Simulation summary

With r2SCAN+D3(BJ)-ATM, we obtain for InGa₂Al₃As₆ (P3m1, no. 156) (ε_biax = +3% in the (0001) plane) a volume of 24.6 Å³ per atom.
Calculations on RbBrF6 (R-3m) (+1.5% biaxial strain in the (10-10) plane) with r2SCAN+D3(BJ)-ATM yield a volume of 16.5 Å³ per atom.
With MACE-MPA-0+D3(BJ) (machine-learned potential), we obtain for LaYTa₂O₈ (P2, no. 3) a volume of 13.1 Å³ per atom.
With GGA-PBEsol, we obtain for Sc2TeSe3 (P1) (-3% biaxial strain in the (010) plane) a volume of 23.9 Å³ per atom.
Calculations on CdZn₃O₄ (R3m, no. 160) (under an applied pressure of 3 GPa) with HSE06 yield a volume of 12.7 Å³ per atom.
Calculations on BeMgCd₂Te₂Se₂ (Cmm2, no. 35) with MACE-MPA-0 (machine-learned potential) yield a volume of 28.7 Å³ per atom.
With GGA-PBEsol, we obtain for Ba2TlSbO6 (I4/m) (at 12 GPa) a volume of 13.7 Å³ per atom.
With GFN1-xTB (tight binding), we obtain for Ga4NP3 (P3m1) a volume of 20.3 Å³ per atom.